Calculated properties

| formula | case | functional | remark | reaction energy for the conversion step [eV] |
|---|---|---|---|---|
| bare Cu2O(111) surface | reaction Cu* + MoF6(g) → [1 Mo in Cu's place, with 5 F adsorbed]* + CuF(g) at a top Cu atom (originally bonded to 1 O), 1.24 nm² cell | r2SCAN+rVV10 | not checked against measurements; another spin state is close in energy; its electronic state is in doubt; the new atom lies far from the old one's site | 1.19 |
| pristine bixbyite Y2O3(111) surface | reaction Y* + TiF4(g) → [1 Ti in Y's place, with 1 F adsorbed]* + YF3(g) at a top Y atom (originally bonded to 5 O), 1.94 nm² cell | RPBE//r2SCAN+rVV10 | not checked against measurements | -0.49 |
| amorphous SiO2 with 1.4 free OH per nm² | reaction Si* + NbCl5(g) → [1 Nb in Si's place, with 1 Cl adsorbed]* + SiCl4(g) at a top Si atom (originally bonded to 4 O), 1.45 nm² cell | RPBE//r2SCAN+rVV10 | not checked against measurements; a state may be metastable; one patch of a glass that a learned potential made; the site is in a strained three-membered ring; the surface is metastable, as it has a lower form | 0.11 |